Simulation summary

crystal, space group, system, theory, remark, density of states N(E) averaged over approximately E_F ± 0.4 eV [states/eV per atom]
HfIrRhSn, "I-4m2, no. 119", "neutral Ir vacancy, supercell of 32 atoms", HISS, "doubtful: the average over energy may be far from the value at the Fermi level itself, and can even change the other way", 0.172
D022 NbPd3, "I4/mmm, no. 139", "Ge incorporated on the Pd sublattice (site 1 of 2), 6.67% Ge doping", r2SCAN, -, 0.531
Ba2MgSi4Zn3, "P-4m2, no. 115", "Pb incorporated on the Si sublattice (site 1 of 3), 12.5% Pb doping", LDA, doubtful, 0.278
AlC3Mo2Nb2, "P63/mmc, no. 194", "W incorporated on the Mo sublattice, 6.25% W doping", TASK, -, 0.412
CrB-type BTa, -, "Cl incorporated on the B sublattice, 7.14% Cl doping", mBEEF, -, 0.278
Cu4LaPt, "F-43m, no. 216", "neutral Pt vacancy, supercell of 24 atoms", OFR2, -, 0.487
V3Te, Pm-3n, -, PBEsol, -, 0.643
InSc7, "Fm-3m, no. 225", "neutral In antisite on the Sc site (next to 2 In and 10 Sc), supercell of 32 atoms", PBEsol, -, 1.526